monoclinic CdMn₂O₃ [C2/m], FM spin arrangement by PBEsol -> ΔHf -1.15 eV/atom
hexagonal LaIr₅ [P6/mmm] by vdW-DF-C09 -> ΔHf -0.22 eV/atom
hexagonal NbWTe₄ [P6̄m2] by vdW-DF-cx -> ΔHf -0.24 eV/atom
trigonal PdAgCuBi [P3m1] by PBEsol -> ΔHf 0.22 eV/atom